DFT results

the gas-phase ion-pair formation e⁻ + PMe2(NHMe) → PMe(NHMe)⁺ + CH3⁻ + e⁻ by ωB97M-V//ωB97X-D3(BJ) (remark: not checked against measurements) => thermochemical threshold at 0 K 9.25 eV
the gas-phase dissociative electron attachment e⁻ + Ge(allyl)2 → Ge(allyl)⁻ + allyl by r2SCAN-D4//ωB97X-D3(BJ) (remark: not checked against measurements) => thermochemical threshold at 0 K 1.16 eV
dissociative electron ionisation of an isolated NiO(OH) molecule giving neutral Ni(OH), O⁺ and 2 outgoing electrons by CCSD(T)//ωB97X-D3(BJ) (remark: not checked against measurements; spin-contaminated) => thermochemical threshold at 0 K 17.43 eV
dissociative electron ionisation of an isolated IrClBr₃ molecule giving neutral IrClBr₂, Br⁺ and 2 outgoing electrons by r2SCAN-D4//ωB97X-D3(BJ) (remark: not checked against measurements; a ground state's spin is unsure) => thermochemical threshold at 0 K 13.81 eV
the gas-phase dissociative electron attachment e⁻ + GaH3(OH2) → GaH2(OH2) + H⁻ by r2SCAN-D4//ωB97X-D3(BJ) (remark: not checked against measurements) => thermochemical threshold at 0 K 2.72 eV
dissociative electron ionisation of an isolated ZrO(OH)₂ molecule giving neutral Zr(OH)₂, O⁺ and 2 outgoing electrons by CCSD(T)//ωB97X-D3(BJ) (remark: not checked against measurements; a ground state's spin is unsure) => thermochemical threshold at 0 K 21.10 eV
MoFCl⁻ formation by electron attachment to gas-phase MoFCl₂ with loss of a neutral chlorine atom by CCSD(T)//ωB97X-D3(BJ) (remark: not checked against measurements) => thermochemical threshold at 0 K 2.06 eV
the gas-phase ion-pair formation e⁻ + RuH2(PF3)3 → RuH(PF3)3⁺ + H⁻ + e⁻ by B2GP-PLYP-D3(BJ)//ωB97X-D3(BJ) (remark: not checked against measurements) => thermochemical threshold at 0 K 9.83 eV
gas-phase ion-pair formation e⁻ + InMe3(SMe2) → InMe3⁻ + Me2S⁺ + e⁻ by r2SCAN-D4//ωB97X-D3(BJ) (remark: not checked against measurements) => thermochemical threshold at 0 K 8.62 eV
the gas-phase dissociative electron attachment e⁻ + CHF2CF2CHF2 → CHF2CF2 + CHF2⁻, parent molecule: 1,1,2,2,3,3-hexafluoropropane by B2GP-PLYP-D3(BJ)//ωB97X-D3(BJ) (remark: not checked against measurements) => thermochemical threshold at 0 K 3.23 eV
the gas-phase dissociative ionization e⁻ + GeF2 → GeF⁺ + F + 2 e⁻ by ωB97M-V//ωB97X-D3(BJ) (remark: not checked against measurements) => thermochemical threshold at 0 K 13.06 eV
Mo(CO)⁺ + H + 2e⁻ channel in electron ionization of gaseous MoH(CO) by CCSD(T)//ωB97X-D3(BJ) (remark: not checked against measurements) => thermochemical threshold at 0 K 9.14 eV
dissociative electron ionisation of an isolated VO(OH) molecule giving neutral V(OH), O⁺ and 2 outgoing electrons by CCSD(T)//ωB97X-D3(BJ) (remark: not checked against measurements; a large triples correction) => thermochemical threshold at 0 K 20.19 eV
gas-phase dissociative electron attachment e⁻ + V(OMe) → V + OCH3⁻ by ωB97M-V//ωB97X-D3(BJ) (remark: not checked against measurements; a ground state's spin is unsure) => thermochemical threshold at 0 K 2.24 eV
electron-attachment-induced cleavage of vapor-phase FeF₂(CO)₄ into neutral FeF(CO)₄ and the atomic fluorine anion by ωB97M-V//ωB97X-D3(BJ) (remark: not checked against measurements; the double hybrid and the other functionals disagree; a ground state's spin is unsure) => thermochemical threshold at 0 K 0.17 eV
gas-phase dissociative ionization e⁻ + SiH3(NMe2) → SiH3⁺ + NMe2 + 2 e⁻ by CCSD(T)//ωB97X-D3(BJ) (remark: not checked against measurements) => thermochemical threshold at 0 K 11.92 eV